crystal  case  theory  remark  segregation energy relative to a substitutional site in bulk CoSi$_2$ (negative = favorable segregation) [eV]
W substituting for Si at the Σ9 (221)[1-10] symmetric tilt grain boundary in fluorite CoSi2  substituting for Si 2.8 Å from the boundary plane, one solute atom per 1.27 nm²  r²SCAN  not checked against measurements  -0.06